First-principles data

DFT (r2SCAN) predicts that the complex formed by substitutional beryllium on the gallium site and substitutional selenium on the arsenic site in GaAs (q = 0) (remark: such values missed their lab check; one k-point can split like atoms by about 0.3 eV) has an initial-state As 3d core-level shift (CLS) in binding energy vs. pristine bulk, mean over 3 atoms 2.9 Å from the defect centre of -0.26 eV and an initial-state As 3d core-level shift (CLS) in binding energy vs. pristine bulk, mean over 2 atoms 5.1 Å from the defect centre of 0.10 eV.
transition-state theory on RPBE//r²SCAN+rVV10 predicts that the reaction O-H* + O-VCl3* → (O)2VCl2* + HCl (later ligand exchange; following O-H* + VCl4 → O-VCl3* + HCl; the grafted V is bonded to one O and one OH of the surface) on amorphous SiO2 with 4.1 OH per nm² (1.45 nm² cell) (remark: r2SCAN+rVV10 missed its lab check on barriers; one patch of a glass that a learned potential made) has a log10 of the rate constant in s⁻¹ at 100 °C of 3.4, a log10 of the rate constant in s⁻¹ at 200 °C of 5.4, a log10 of the rate constant in s⁻¹ at 300 °C of 6.6 and a log10 of the rate constant in s⁻¹ at 400 °C of 7.5.
hybrid DFT (HSE06) gives the complex formed by a carbon-on-silicon antisite defect and a native carbon interstitial in 4H-SiC (4H polytype, charge -1, spin 1/2, on the quasi-cubic site of Si, about Cs symmetry, nucleus: C with 1 C at 1.51 Å and 3 Si at 1.83 to 1.94 Å, 1.51 Å from the atom with the most spin) a smallest-magnitude principal component of the carbon-13 HFC tensor of -17.3 MHz, an A(¹³C) principal value (second largest in magnitude) of -24.5 MHz, a ¹³C hyperfine principal value A_zz (largest in magnitude) of -26.2 MHz and a core polarisation term of the ¹³C isotropic HFCC of 0.32 MHz.
RPBE//rev-vdW-DF2 predicts that the reaction CO* → C* + O* on Si-terminated tetragonal WSi2(112) precovered with 9.6 CO per nm² (supercell area of 1.24 nm²) (remark: the surface itself rearranges; an adsorbed state may be short-lived; the layer has a lower arrangement that the search missed; the search may have missed a lower arrangement of the layer; may include a further rebuilding of the surface; the layer is metastable; the reactant is unbound in this method, so this means little) has an activation barrier relative to the adsorbed reactant of 1.58 eV.
hybrid DFT (HSE06) gives the complex formed by substitutional barium on the hafnium site and substitutional tantalum on the hafnium site in m-HfO₂ (charge 0, spin 1/2, about C1 symmetry, nucleus: O with 2 Hf at 2.00 to 2.06 Å, 1 O at 2.04 Å and 1 Ba at 2.45 Å, 2.04 Å from the atom with the most spin) (remark: this charge is never the stable one) a smallest-magnitude principal value of the ¹⁷O hyperfine tensor of 5.82 MHz, an intermediate-magnitude principal value of the ¹⁷O hyperfine tensor of 7.48 MHz, a ¹⁷O HFC principal value A_ii (greatest in magnitude) of -212 MHz and a core-polarization contribution to the ¹⁷O isotropic hyperfine coupling constant of 62.5 MHz.
PBEsol ΔSCF on HSE06 geometries predicts that a Ge atom (bonded to 2 Si at 2.33 to 2.35 Å, 1 Ge at 2.42 Å and 1 Sb at 2.60 Å; bonded to the added Sb; 1.9 Å into the Si0.75Ge0.25 from the Si0.75Ge0.25/SiO2 interface at the channel's lower face) at a Si dangling bond (backed by two Ge and one Si) with Sb in place of the Si (charge 0; 0.2 Å into the Si0.75Ge0.25 from the Si0.75Ge0.25/SiO2 interface at the channel's lower face) in a stack of HfO₂/SiO₂ on Si₀.₇₅Ge₀.₂₅(001) pseudomorphically strained to Si (remark: atoms' shifts narrowly missed their lab check; one small model of the interface; the alloy is an ordered stand-in) has a Ge 2p binding energy shift referenced to the average in the interior of defect-free Si₀.₇₅Ge₀.₂₅ of -0.09 eV, an initial-state Ge 2p CLS vs. the mean line of the defect-free Si₀.₇₅Ge₀.₂₅ interior of -0.10 eV and a Ge 2p core-level shift due to final-state screening, measured from the interior average of the Si₀.₇₅Ge₀.₂₅ with the defect absent of 0.01 eV.
RPBE ΔSCF on r²SCAN+rVV10 geometries gives a C atom (bonded to 2 H, N and C; one of 2 alike) of intact adsorbed HNEt2 on clean Ru(0001) (coverage = 0.99/nm2) (remark: not checked against measurements) a core-level C 1s binding-energy shift (relative to C bonded to 2 H, N and C in gaseous HNEt2, after adding the adsorbate-free surface's work function) of -0.75 eV.
HSE06 at r²SCAN's lattice gives the complex formed by substitutional beryllium on the boron site and hydrogen in an interstitial position in cubic BAs (#216) (charge 0, Cs symmetry, local vibrational mode: the 2nd highest of 5, mainly a stretch of As-H) a harmonic mode frequency ω (64-site supercell, Brillouin zone sampled at one point) of 1254 cm-1.
PBE0-D3(BJ)//ωB97X-D3(BJ) gives the bimolecular gas-phase abstraction step SiCl₃ + Ti(CH₃)Cl₃ → SiCl₄ + Ti(CH₃)Cl₂ (remark: the same calculation in ωB97M-V missed its lab check on activation energies) a ΔH‡ (298 K, doublet path, vs. separated reactants) of -3.3 kJ mol⁻¹.
HSE06 ΔSCF on r²SCAN+rVV10 geometries predicts that an O atom (bonded to C, and to 2 Zn of the surface) of intact adsorbed acetic acid on fluorinated w-ZnO(101̄0), 11.9 F nm⁻² (coverage = 0.75/nm2) (remark: not checked against measurements; the surface is metastable, as it has a lower form) has an O 1s binding energy shift relative to O bonded to C in gas-phase AcOH of 0.66 eV.
r²SCAN + Landauer transport gives Mg at the Σ19 (331)[11̄0] symmetric tilt CSL boundary in fcc Al (substitutional at Al site, 1.15 solute atoms/nm²) (remark: this method missed its lab check on pure metals' clean boundaries; may not be converged) an excess specific resistance relative to the clean boundary of 0.022 fΩ m², an AR of 0.396 fΩ m², an average electron reflection coefficient of 35.2 % and a Landauer conductance per unit area of 0.8897 ×10¹⁵ S/m².
PBE0-D3(BJ) on r²SCAN+rVV10 geometries gives one N2 molecule in amorphous phase of Sc₂O₃ (at one cell's bottleneck, in a ring of 4 Sc and 4 O atoms, centred 1.6 Å from the nearest atom of the undisturbed glass, closest contact N to O 2.10 Å) (remark: not checked against measurements; a learned potential made the glass; bonds of the glass change; for the intact gas, which may also react with the glass; a lower path may be missing) an activation energy for permeation, from the gas phase to the top of the easiest path through the glass of 5.68 eV and a bottleneck energy of the easiest diffusion path through the glass, relative to the most stable site of 3.26 eV.
DFT (PBEsol) predicts that the band of the Mo-Cl stretch of Cl bonded to Mo (mixed with the In-O stretch of OH bonded to Ga and In; one mode per cell) at the reacting site before the step O-H* + O-MoO2Cl* → (O)2MoO2* + HCl (earlier: MoO2Cl2 binds at O-H and loses Cl as HCl) on amorphous InGaZnO₄ with a surface OH density of 6.9 nm⁻² (1.2 nm² surface cell) (remark: not checked against measurements; one small patch, and a learned potential made the glass; less sure, as it couples to atoms that were held) has an absolute IR intensity A per cell (E-field perpendicular to the surface) of 2.9 km/mol.
DFT (r2SCAN) predicts that substitutional tin on the nitrogen site in TiN (#225) (element-rich limits at μ_i = μ_i(pure element) or where a vacancy formation energy reaches zero, other compounds neglected) (remark: not checked against measurements) has a heat of solution of bulk tin at the Ti-rich limit of 8.83 eV and a heat of solution of bulk tin at the N-rich limit of 11.04 eV.
r²SCAN+rVV10 gives antipolar orthorhombic Pbca ZrO₂ with a terbium cation fraction of 18.8% and a compensating oxygen-vacancy concentration of 4.69% of O sites (0 GPa, Zr₂₆Tb₆O₆₁ quasirandom supercell, single configuration) (remark: the antipolar phase is strongly distorted; a more distorted form of the stress-free antipolar phase is lower) an average AIM (Bader) charge of Tb of 2.20 e, an average AIM (Bader) charge of Zr of 2.68 e and an average AIM (Bader) charge of O of -1.36 e.
PBEsol on HSE06 geometries gives substitutional yttrium on the germanium site in rutile GeO₂ (charge +1, spin 1, about C2v symmetry, nucleus: Ge with 6 O at 1.79 to 1.94 Å, 1.94 Å from the atom with the most spin, mean of 2 alike) (remark: not a gapped ground state in this method; the isotropic part lacks core polarization) an a_iso(⁷³Ge) of 3.96 MHz and a ⁷³Ge anisotropic hf coupling A_aniso (A∥ = A_iso + 2A_aniso) of 0.07 MHz.
rev-vdW-DF2 predicts that RhH(CO)₄* on O-precovered Rh(111), 10.2 O nm⁻² (supercell area of 1.57 nm²) (remark: this method missed its lab check on clean surfaces; it may split as it lands) has an adsorption energy E_ads (negative = bound) of -1.59 eV.
r²SCAN on r²SCAN+rVV10 geometries gives a surface O atom (bonded to 2 Al, and to Sb of the adsorbate; accepting an H bond from O; level with the adsorbate-free surface's top heavy atom) beside the adsorbed product of the step O-H* + SbCl3 → O-SbCl2* + HCl on hydroxylated α-Al2O3(0001), with 15.3 bridging OH per nm² (coverage 0.73 per nm²) (remark: the product may have lower forms; less sure, as electrons probably drifted into a level that the hole pulls down) a final-state Bader charge of O, including the core-hole charge of -0.86 e.
DFT (r2SCAN) gives substitutional potassium on the titanium site in TiSi₂ (#63) a QTAIM atomic charge q(K) of 0.43 e, a μ(K) of 0 μ_B, an Ω_rel of 17.6 Å³, a d_min(K-Si) of 2.67 angstrom and a d_min(K-Ti) of 3.29 angstrom.
r²SCAN molecular dynamics predicts that the recoil ejection of ZrF from the surface of fluorinated monoclinic ZrO₂(001) with 7.5 bridging F per nm² (ZrF (bridging ligands included) given a 12.28 eV kick normal to and out of the surface, 4 Zr-O, 1 Zr-F and 1 F-Zr bonds to the surface, Zr lying 1.14 Å below the top atom, 1.07 nm² lateral cell, 0 K, one MD run, desorbing fragment = kicked atoms with retained ligands, minus any that broke loose) (remark: may be off, as the trajectory didn't conserve energy well) has a greatest force pulling the departing fragment back of 5.92 eV/Å and a rise of the departing fragment at the greatest force of 0.49 angstrom.
PBEsol on HSE06 geometries gives a cadmium substitutional in cubic diamond (C) (charge 0, spin 1, about C3v symmetry, nucleus: Cd with 12 C at 1.89 to 2.57 Å, part of the defect, 1.92 Å from the atom with the most spin) (remark: the isotropic part lacks core polarization) a ¹¹¹Cd isotropic hyperfine coupling constant of 164 MHz and an anisotropic ¹¹¹Cd hyperfine coupling constant b (A∥ = a + 2b) of 64.3 MHz.
r²SCAN + T-matrix and Boltzmann transport gives substitutional carbon on the nitrogen site in InN (neutral defect, S = 1/2, directionally averaged) (remark: this method missed its lab check; leaves out scattering by the defect's spin or reorientation; rough, as its electronic state depends on the k-points; sensitive to a small gap between the defect's levels) a κ_L at room temperature with 1 × 10¹⁷ defects/cm³ of 118 W/m-K, a phononic thermal conductivity at room temperature with 1 × 10¹⁸ defects per cubic centimeter of 116 W/m-K, a κ_ph (T = 300 K, n_def = 1 × 10¹⁹ cm⁻³) of 102 W/m-K, a κ_L at room temperature with 1 × 10²⁰ defects/cm³ of 56.4 W/m-K and a κ_ph (T = 300 K, n_def = 1 × 10²¹ cm⁻³) of 16.6 W/m-K.
DFT (LDA) gives Pca2₁ ZrO₂ with 6.25% Pr on cation sites, compensated by vacancies on 1.56% of O sites (unstressed, one Zr₃₀Pr₂O₆₃ SQS, uniform polarization inversion, polar → tetragonal → reversed polar) (remark: the same calculation in r2SCAN+rVV10 missed its lab check; real films switch at far lower fields) a theoretical intrinsic coercivity from the steepest slope of the polarization-reversal path, forward of 20.7 MV/cm and an intrinsic coercive field from the maximum slope of the switching path, backward of 8.1 MV/cm.
DFT (r2SCAN) gives an O atom (bonded to 3 In; 3.20 Å from the defect) at an O vacancy (charge +2; the missing O was bonded to 4 In; nearest metals In at 2.2 Å, In at 2.5 Å, In at 2.5 Å, In at 2.6 Å and In at 3.1 Å) in amorphous indium gallium zinc oxide with an atomic ratio of In:Ga:Zn = 4:1:1 (remark: such values missed their lab check; a learned potential made the glass) a C_Q (e²qQ/h) of ¹⁷O of 4.13 MHz and an asymmetry η_Q of the quadrupole coupling tensor of 0.89.
ωB97M-V//r²SCAN+rVV10 predicts that the reaction Zr(OiPr)3* + F* → Zr vacancy + ZrF(OiPr)3(g) at a top Zr atom (originally bonded to 6 F; already out on the surface, 6.4 Å from its lattice site) on fluorinated m-ZrO₂(1̄11) with 18.0 F/nm² (reconstructed surface, 1.33 nm² cell) (remark: not checked against measurements; includes a rearrangement of the surface; the surface has many rebuilt forms, and lower ones may exist; the surface is metastable, as it has a lower form) has an etch product desorption energy of 3.86 eV.
LC-ωPBE-D3(BJ)/SMD//B3LYP-D4 with no outer waters gives the aqueous conversion of [In(C6H6O7)(H2O)4]⁺ (pentagonal bipyramidal, singlet, ligand bound by 1 alcohol OH and 2 carboxyl O, protonated at carboxyl O and coordinated alcohol O) to [In(C6H6O7)(H2O)4]⁺ (octahedral, singlet, ligand bound by 1 alcohol O and 1 carboxyl O, protonated at carboxyl O ×2) (ligand, in any protonation state: citrate) (remark: not checked against measurements) a ΔG⦵ at 25 °C of -18.2 kJ mol⁻¹.
optB86b-vdW on r²SCAN geometries predicts that dissolved Zn in Ti (P63/mmc) (remark: the same calculation in r2SCAN missed its lab check) has an equilibrium interstitial diffusion activation energy Q, measured from its lowest-energy site of 2.69 eV.
RPBE on r²SCAN+rVV10 geometries gives the TiN/o-ZrO₂/TiN stack in short circuit ((001)-oriented Pca2_1 film, Ti-terminated (111) electrodes) (8 cation planes thick, rock-salt TiN strained to fit the film, abrupt single-domain model, polarization counted from cubic fluorite, with 1/2 F added for each outermost cation at its top interface) (remark: not checked against measurements; a band edge is near the Fermi level in r2SCAN+rVV10, so carriers may spill into the film; electrons in the film probably pin an interface's barrier; such voltages were far off in lab checks, mostly with the wrong sign) a built-in potential at zero displacement field (top minus bottom electron barrier) of 0.23 V.
ωB97X-D3(BJ) predicts that gaseous RhHBrCl3 (remark: a species has a lower, rearranged form) has a total dipole moment of 1.89 D.
rev-vdW-DF2 predicts that the reaction Ni(Cp)* + H* → Ni* + CpH* on Ni/Si-terminated NiSi(010) (axes b < a < c) (remark: this method missed its lab check; the surface itself rearranges; the saddle is only one stage's, and another may be higher; DFT didn't follow the whole path) has an activation energy relative to the separately adsorbed reactants of 0.87 eV.
r²SCAN ΔSCF on HSE06 geometries gives an O atom (bonded to 2 Al at 1.68 to 1.69 Å with an angle of 131°; 3.0 Å into the amorphous Al2O3 from the interface) in a stack of amorphous InGaZn₄O₇ with an amorphous Al₂O₃ overlayer (remark: atoms' shifts narrowly missed their lab check; one small model of the interface) an O 1s core-level shift with respect to the mean binding energy in the a-Al₂O₃ interior of -1.30 eV.
r²SCAN+rVV10 predicts that a wurtzite ZnO(0001) capacitor with Hf(0001) electrodes under short-circuit boundary conditions (film 8 cation planes thick, hcp Hf electrodes strained to fit it, single polarization domain) (remark: this method missed its lab check; an interface reacted; sensitive to the k-mesh; a band edge is near the Fermi level in r2SCAN+rVV10, so carriers may spill into the film; includes any change in the interface's bonding) has an n-type SBH difference between polarization states (away from minus toward the electrode) of -0.22 eV and an effective screening length λ of -0.011 angstrom.